Computed values

At the r²SCAN on HSE06 geometries level, a defect pair of aluminum-site calcium and aluminum-site titanium (Ca(Al)–Ti(Al)) in wurtzite AlN (charge -1, spin 1/2, about Cs symmetry, nucleus: N with 3 Al at 1.86 to 1.87 Å and 1 Ti at 2.05 Å, 2.05 Å from the atom with the most spin) (remark: in a test radical the isotropic part was over 25% off the all-electron value) shows an isotropic ¹⁴N hfcc of -1.60 MHz and an axial part b of the ¹⁴N hyperfine interaction (A∥ = a_iso + 2b) of 1.28 MHz.